First-principles data

the reactant complex of the gas-phase oxidative addition RhH(CO)3 + PH3 → RhH2(PH2)(CO)3 (singlet) was studied in ωB97X-D3(BJ), where its entropy relative to the separated reactants at 298 K and 1 bar equals -149.1 J/(mol K) and its net charge of the first reactant fragment from Hirshfeld population analysis equals -0.11 e. the pre-reaction complex of the gas-phase oxidative addition Ru(CH2CHCH2)2 + NH3 → RuH(CH2CHCH2)2(NH2) (singlet spin state) was studied in ωB97X-D3(BJ), where its entropy relative to the separated reactants at 298 K and 1 bar equals -144.6 J/(mol K) and its net charge of the first reactant fragment from Hirshfeld population analysis equals -0.21 e. Within ωB97X-D3(BJ), the exit-channel complex of the gas-phase ligand exchange MoCl5 + Al(N(CH3)2)3 → Mo(N(CH3)2)Cl4 + Al(N(CH3)2)2Cl (spin-1/2 state) is found to have an entropy relative to the separated reactants at 298 K and 1 bar of -232.2 J/(mol K), a r(Mo–N) for the extra bond linking the two reactants of 2.19 Å, a MBO(Mo–N) for the additional bond between reactants 1 and 2 of 0.62, a net charge of the first reactant fragment from Hirshfeld population analysis of -0.07 e and an α minus β electron population on the first reactant's atoms of 0.98. Within ωB97X-D3(BJ), the post-reactive complex in the gas-phase reaction of Ni(CH2CHCH2)2 with CH3CH2OH to give Ni(CH2CHCH2)(CH3CH2O) and CH3CHCH2 (singlet spin state) is found to have an entropy relative to the separated reactants at 298 K and 1 bar of -157.7 J/(mol K) and a net charge of the first reactant fragment from Hirshfeld population analysis of 0.27 e. the association complex formed by TaH2Cl3 and BH3 in the gas phase before they exchange ligands to yield TaH3Cl2 and BH2Cl (singlet spin state) was studied in ωB97X-D3(BJ), where its entropy relative to the separated reactants at 298 K and 1 bar equals -158.5 J/(mol K), its r(Ta–B) for the extra bond linking the two reactants equals 2.22 Å, its MBO(Ta–B) for the additional bond between reactants 1 and 2 equals 0.65, its r(Ta–H) for the extra bond linking the two reactants equals 2.08 Å, its MBO(Ta–H) for the additional bond between reactants 1 and 2 equals 0.28 and its r(H–B) for the extra bond linking the two reactants equals 1.27 Å. Within ωB97X-D3(BJ), the reactant complex of the gas-phase reaction Mo(cyclo[CH2CHCHCHCHCHCH])(CO)2 + Si(OH)3(Si(OH)3) → Mo(cyclo[CH2CHCHCHCHCHCH])(Si(OH)3)2(CO)2 (singlet; second reactant: a molecular model of an oxygen vacancy, which is an Si-Si bond; surface modeled: silica) is found to have an entropy relative to the separated reactants at 298 K and 1 bar of -201.3 J/(mol K), a r(Mo–O) for the extra bond linking the two reactants of 2.26 Å, a MBO(Mo–O) for the additional bond between reactants 1 and 2 of 0.23 and a net charge of the first reactant fragment from Hirshfeld population analysis of -0.03 e. an intermediate of the gas-phase ligand exchange Sc(CH3)2Br + Al(CH3)3 → Sc(CH3)3 + Al(CH3)2Br (singlet, with both the old and the new bonds) was studied in ωB97X-D3(BJ), where its entropy relative to the separated reactants at 298 K and 1 bar equals -190.7 J/(mol K) and its net charge of the first reactant fragment from Hirshfeld population analysis equals -0.01 e. Within ωB97X-D3(BJ), the reactant complex of the gas-phase protolysis MoO2(acac)2 + HN(CH3)2 → MoO2(N(CH3)2)(acac) + Hacac (singlet; Hacac: acetylacetone (enol), acac: acetylacetonate) is found to have an entropy relative to the separated reactants at 298 K and 1 bar of -176.5 J/(mol K) and a net charge of the first reactant fragment from Hirshfeld population analysis of -0.12 e. the post-reactive complex in the gas-phase reaction of ScCl3 with HBr to give ScBrCl2 and HCl (singlet spin state) was studied in ωB97X-D3(BJ), where its entropy relative to the separated reactants at 298 K and 1 bar equals -118.1 J/(mol K) and its net charge of the first reactant fragment from Hirshfeld population analysis equals 0.07 e. Within ωB97X-D3(BJ), the reactant-side complex (gas-phase protolysis, Ta(CH3O)5 + HCl → Ta(CH3O)4Cl + CH3OH) (singlet spin state) is found to have an entropy relative to the separated reactants at 298 K and 1 bar of -133.6 J/(mol K) and a net charge of the first reactant fragment from Hirshfeld population analysis of 0.09 e. the reactant complex of the gas-phase protolysis Ni(EtCp)2 + HCOOH → Ni(EtCp)(HCOO) + EtCpH (triplet; EtCpH: 1-ethylcyclopentadiene) was studied in ωB97X-D3(BJ), where its entropy relative to the separated reactants at 298 K and 1 bar equals -151.3 J/(mol K), its net charge of the first reactant fragment from Hirshfeld population analysis equals 0.05 e and its α minus β electron population on the first reactant's atoms equals 1.99. an intermediate of the gas-phase ligand exchange NiCp(NO) + AlCl3 → NiCl(NO) + AlCpCl2 (2S+1 = 1, both reactant-side and product-side bonds present) was studied in ωB97X-D3(BJ) (remark: spin-contaminated), where its entropy relative to the separated reactants at 298 K and 1 bar equals -151.3 J/(mol K), its r(Ni–Cl) for the extra bond linking the two reactants equals 2.45 Å, its MBO(Ni–Cl) for the additional bond between reactants 1 and 2 equals 0.37, its net charge of the first reactant fragment from Hirshfeld population analysis equals 0.10 e and its absolute net spin population of the first-reactant fragment equals 0.05. Within ωB97X-D3(BJ), the product complex of the gas-phase ligand exchange Sb(N(CH3)2)3 + Al(CH3)3 → Sb(N(CH3)2)2(CH3) + Al(N(CH3)2)(CH3)2 (singlet spin state) is found to have an entropy relative to the separated reactants at 298 K and 1 bar of -217.1 J/(mol K), a r(N–Al) for the extra bond linking the two reactants of 1.99 Å, a MBO(N–Al) for the additional bond between reactants 1 and 2 of 0.52 and a net charge of the first reactant fragment from Hirshfeld population analysis of 0.10 e. Within ωB97X-D3(BJ), the reactant-side complex (gas-phase protolysis, W(OH)2Br3 + H2O → W(OH)3Br2 + HBr) (spin-1/2 state) is found to have an entropy relative to the separated reactants at 298 K and 1 bar of -143.4 J/(mol K), a net charge of the first reactant fragment from Hirshfeld population analysis of -0.22 e and an α minus β electron population on the first reactant's atoms of 0.99. an intermediate of the gas-phase ligand exchange Mo(CH2CHCH2)Cp(CO)2 + TiCl4 → MoCpCl(CO)2 + Ti(CH2CHCH2)Cl3 (2S+1 = 1, both reactant-side and product-side bonds present) was studied in ωB97X-D3(BJ), where its entropy relative to the separated reactants at 298 K and 1 bar equals -178.6 J/(mol K), its r(Mo–Ti) for the extra bond linking the two reactants equals 3.31 Å, its MBO(Mo–Ti) for the additional bond between reactants 1 and 2 equals 0.17 and its net charge of the first reactant fragment from Hirshfeld population analysis equals 0.34 e. Within ωB97X-D3(BJ), the pre-reaction complex of the gas-phase oxidative addition CoCl2 + SiH2Cl2 → Co(SiH2Cl)Cl3 (2S + 1 = 4) is found to have an entropy relative to the separated reactants at 298 K and 1 bar of -133.5 J/(mol K), a net charge of the first reactant fragment from Hirshfeld population analysis of -0.16 e and an α minus β electron population on the first reactant's atoms of 2.94. an intermediate of the gas-phase protolysis TiCpCl3 + N2H4 → Ti(NH2NH)CpCl2 + HCl (singlet, whose only reacting bonds are the old H-N and the new Ti-N) was studied in ωB97X-D3(BJ), where its entropy relative to the separated reactants at 298 K and 1 bar equals -197.8 J/(mol K), its r(Cl–H) for the extra bond linking the two reactants equals 2.03 Å, its MBO(Cl–H) for the additional bond between reactants 1 and 2 equals 0.25 and its net charge of the first reactant fragment from Hirshfeld population analysis equals -0.38 e. Within ωB97X-D3(BJ), the reactant complex of the gas-phase protolysis Sc(Me-amd)Cp2 + HCl → ScCp2Cl + HMe-amd (singlet; HMe-amd: N,N'-dimethylacetamidine, Me-amd: N,N'-dimethylacetamidinate) is found to have an entropy relative to the separated reactants at 298 K and 1 bar of -160.7 J/(mol K) and a net charge of the first reactant fragment from Hirshfeld population analysis of 0.12 e. Within ωB97X-D3(BJ), the product complex of the gas-phase ligand exchange InF3 + SnCl4 → InClF2 + SnCl3F (singlet) is found to have an entropy relative to the separated reactants at 298 K and 1 bar of -148.1 J/(mol K), a r(F–Sn) for the extra bond linking the two reactants of 2.15 Å, a MBO(F–Sn) for the additional bond between reactants 1 and 2 of 0.41 and a net charge of the first reactant fragment from Hirshfeld population analysis of -0.01 e. the reactant complex of the gas-phase ligand exchange TaCp(CO)4 + AlH3 → TaH(CO)4 + AlH2Cp (singlet spin state) was studied in ωB97X-D3(BJ), where its entropy relative to the separated reactants at 298 K and 1 bar equals -134.4 J/(mol K), its r(O–Al) for the extra bond linking the two reactants equals 2.09 Å, its MBO(O–Al) for the additional bond between reactants 1 and 2 equals 0.35 and its net charge of the first reactant fragment from Hirshfeld population analysis equals 0.25 e. Within ωB97X-D3(BJ), the reactant complex of the gas-phase protolysis TaH3Cp2 + HBr → TaH3CpBr + CpH (singlet spin state) is found to have an entropy relative to the separated reactants at 298 K and 1 bar of -134.9 J/(mol K) and a net charge of the first reactant fragment from Hirshfeld population analysis of 0.10 e. an intermediate formed when Sc(CH3)2Cl undergoes gas-phase ligand exchange with Al(CH3)3 to yield Sc(CH3)3 and Al(CH3)2Cl (2S+1 = 1, both reactant-side and product-side bonds present) was studied in ωB97X-D3(BJ), where its entropy relative to the separated reactants at 298 K and 1 bar equals -186.5 J/(mol K) and its net charge of the first reactant fragment from Hirshfeld population analysis equals -0.02 e. an intermediate of the gas-phase abstraction Ti(N(CH3)2)2Cl2 + H → Ti(N(CH3)2)2Cl + HCl (doublet, with both the old and the new bonds, off the path) was studied in ωB97X-D3(BJ), where its entropy relative to the separated reactants at 298 K and 1 bar equals -86.3 J/(mol K), its r(Cl–H) for the extra bond linking the two reactants equals 1.89 Å, its MBO(Cl–H) for the additional bond between reactants 1 and 2 equals 0.21, its net charge of the first reactant fragment from Hirshfeld population analysis equals -0.11 e and its α minus β electron population on the first reactant's atoms equals 0.99.